Computed values

* rhombohedral LAO (R-3c, rhombohedral), Ca_La-Hf_Al, in its lowest form at each charge: HSE06 (remark: rough, as the host's stress is far from linear; depends on the cell's size; not checked against measurements) pressure coefficient of the transition level's height above the valence band (+1/0) -6 meV/GPa, pressure coefficient of the transition level's depth below the conduction band (+1/0) -3 meV/GPa
* rutile magnesium fluoride, Au_Mg defect: r²SCAN Bader charge of the Au atom (defect charge +2) 1.93 e, Bader charge of the Au atom (defect charge +1) 1.66 e, Bader charge of the Au atom (defect charge 0) 1.24 e, Bader charge of the Au atom (defect charge -1) 0.67 e, Bader charge of the Au atom (defect charge -3) -0.74 e
* amorphous HfO2 with 6.7 OH groups/nm², C atom (bonded to O and 3 C) of intact adsorbed tBuOH, coverage 0.84 per nm²: r2SCAN on r2SCAN+rVV10 geometries (remark: one small patch, and a learned potential made the glass) Bader charge of C (ground state) 0.48 e, Bader charge of C (with the core hole, counting its charge) -0.57 e, adsorbate's gain of Bader electrons with the core hole (which overstates the charge transfer) 0.11
* bulk CdTe (F-43m) in which 1.56% of the tellurium sites are occupied by bromine (impurity density 2.3×10²⁰ cm⁻³), periodic array of neutral dopants, at the undoped r2SCAN+rVV10 lattice, no spin-orbit coupling: LAK on r2SCAN geometries (remark: not checked against measurements) band velocity relative to the undoped band's (corrected for the array's band folding, at the Fermi surface) 0.96, spectral weight kept by the unfolded band (at the Fermi surface) 84 %, share of the band on Br (at the Fermi surface) 1.8 %, share of the band on the replaced atom before doping (at the Fermi surface) 0.9 %
* hexagonal TaB2 (tantalum diboride) (P6/mmm, hexagonal), Cl trapped at a vacancy of Ta, Cl next to 10 B and 2 Ta: RPBE on rescaled r2SCAN geometries (remark: not checked against measurements; the real crystal is probably full of vacancies, unlike this ideal one; the small cell strains the interstitial, raising its energy) binding energy of interstitial Cl to the vacancy (positive if they attract, without zero-point energy) 4.33 eV, binding energy of interstitial Cl to the vacancy (positive if they attract, with zero-point energy from r2SCAN) 4.36 eV
* amorphous SiO2 of ordinary density, built by bond switching, reaction Si-O + H2 → Si-H + H-O of one molecule with one Si-O bond, at one 1.62 Å bond picked for a low transition state, with the attacked Si bonded to 4 O, and the leaving O to 2 Si at an angle of 122° to the bond: rev-vdW-DF2 on r2SCAN+rVV10 geometries (remark: barely checked against measurements; the glass is a bond-switching model; probably about 0.2 eV too low, to judge by coupled cluster on molecules; the attacked bond doesn't fully break) transition-state energy (relative to the free gas and the empty glass) 1.83 eV, activation barrier (from the molecule's lowest state beside the bond) 1.93 eV
* wurtzite ZnO (P63mc), Rh on Zn's site, charge +1, spin 1, about C3v symmetry, nucleus: O with 3 Zn at 1.97 to 2.01 Å and 1 Rh at 2.04 Å, 2.04 Å from the atom with the most spin, mean of 3 alike: HSE06 net p spin on the atom (in its PAW sphere) 0.133 electrons
* Sc–N bond cleavage in ScCl2(H2O)-NHSc(OH)2(H2O) (a cluster model of ScN) by H3PO4 in aqueous solution, 3 further explicit waters, etchant at 1 mol/L, an alternative to the lowest path found, a path on which the metal first binds the new group: LC-ωPBE-D3(BJ)/SMD//B3LYP-D4 (remark: this method missed its lab check; the metal has fewer neighbors than in many solids, so may react far more easily than its film; the metal may hold too few waters; ωB97M-V's barriers on metals are below measured ones; forms with a further bridge, which can be much lower, were left out) Gibbs energy barrier at 25 °C (largest rise from the reactants or any minimum reached first) 77.2 kJ/mol
* Pt atom inserted into amorphous Ta50C25N25, relaxed from the largest voids, mean over sites: r²SCAN (remark: this method missed its lab check; a learned potential made the glass; other atoms move most in some hops; the glass settled further at some sites; an estimate, as the glass settled further at some sites; single hops understate the barrier to diffusion) solution energy at the easiest hop's saddle (against bulk Pt) 2.01 eV
* an O vacancy near the interface of HfO2/SiO2 on Si(110), 0.3 Å into the amorphous SiO2 from interface 2, the first interface of SiO2 with HfO2, at a site bonded to 1 Hf + 1 Si: TASK (remark: one site in one model; shallow levels aren't counted; includes a wider rearrangement of the stack) stable charge across the gap of Si 2 e
* amorphous Si3N4 surface terminated with 4.3 NH2 and 4.3 NH per nm², etch step (*N)2SiF2 + HF(g) + H2O(g) → (*N)SiF3 + *NH + H2O(g) (HF breaking the Si-N back bond, with H2O as the proton's relay; once the site has reacted with 1 HF), at the Si that starts bonded to F at 1.59, F at 1.61, N at 1.73 and N at 1.75 Å, whose 1.73 Å bond breaks, 1.16 nm² cell: HSE06-D3(BJ)//r2SCAN+rVV10 (remark: r2SCAN+rVV10 missed its lab check on barriers; a proton is already shared or passed in the adsorbed state; its edge-sharing tetrahedra may be unusually reactive; one patch of a glass that a learned potential made; one site of one small amorphous model; the surface is metastable, as it has a lower form) activation barrier (from the adsorbed state) 1.58 eV
* solid Zn4(C5H9O)4(Et)4 (C5H9O has SMILES [O-]CC1CCC1), molecular crystal, space group I41/a, 2 formula units per primitive cell: r2SCAN-D4//rev-vdW-DF2 (remark: the same calculation in rev-vdW-DF2 missed its lab check on differences between like compounds; melting and decomposition are ignored; this method overstates metal-organics' vapor pressures, on average over tenfold) log10 of the vapor pressure in Pa (25 °C) -8.0, log10 of the vapor pressure in Pa (175 °C) 2.0, log10 of the vapor pressure in Pa (225 °C) 4.0, log10 of the vapor pressure in Pa (275 °C) 5.6, sublimation temperature at a vapor pressure of 1 Torr 451 K